DFT results

formula, space group, case, method, remark, result
Ni2Al3, P-3m1, "free-standing 0.84 nm diameter [0001] nanowire, 20 atoms per repeat, as Al12Ni8", r2SCAN, not checked against measurements, formation energy per atom relative to the parent bulk crystal at 0 K 0.851 eV per atom; excess energy per unit nominal surface area at 0 K 2.12 J/m2
Ti on Ga's site with added H near the interface of amorphous Al2O3 on β-Ga2O3(-201), -, 2.3 Å into the β-Ga2O3 from interface 1, r2SCAN, one site in one model; its depth differs with its charge; not checked against measurements, passivation reaction energy (negative if exothermic) exchanging atoms with H2 molecules (Fermi level at mid-gap of β-Ga2O3) -0.55 eV
bare Al(111), -, "ordered monolayer of the phosphonic acid C6H7O3P (R-PO(OH)2 → RPO3* + H2, R = phenyl), 4.15 molecules per nm², 2 per cell", optB88-vdW on rev-vdW-DF2 geometries, not checked against measurements; noisy by about 0.05 eV, work function of the bare surface 4.21 eV
AlN(10-10) with 1 ML OH atop surface Al and 1 ML H atop surface N (one per site), -, "band of the O-H stretch of weakly hydrogen-bonded OH bonded to Al (3 modes per cell) at the reacting site before the step O-H* + SiMe3(NMe2) → O-SiMe3* + HNMe2, 0.9 nm² cell", r2SCAN+rVV10, -, lower end of the band's harmonic frequency range 3751 cm^-1; maximum harmonic wavenumber among the band's modes 3760 cm^-1
reactant complex of the gas-phase abstraction Ir(EtCp)(CO)2 + O → Ir(cyclo[C(CH2CH2)CHCHCHCH])(CO)2 + OH, -, triplet, ωB97M-V//ωB97X-D3(BJ), not checked against measurements, enthalpy at 298 K with respect to the infinitely separated reactants -54.5 kJ mol⁻¹
o-HfO2, Pca21, "Si–N complex (Si_Hf–N_O), charge -1, at a 4-fold site of O, C1 symmetry, atom: the defect's Si, with 3 O and 1 N as neighbours", r2SCAN, the structure may be metastable in r2SCAN, "ωE (stiffest axis, all other atoms clamped) 602 cm^-1; Einstein wavenumber along the intermediate principal axis (all other atoms fixed) 558 cm^-1; Einstein wavenumber along the softest principal axis (all other atoms fixed) 505 cm^-1"
CO2 adsorbed on Rh(211) with a precoverage of 5.6 CO nm⁻², -, 1.07 nm² cell, rev-vdW-DF2, -, longest O–C bond in the adsorbed species 1.18 Å
O3 on Ge(111) terminated by one H atom per surface Ge atom, -, "coverage 0.80 per nm², intact", r2SCAN+rVV10, "not checked against measurements; at best metastable, as a reacted form is lower in r2SCAN+rVV10", adsorption energy E_ads (negative = exothermic) -0.80 eV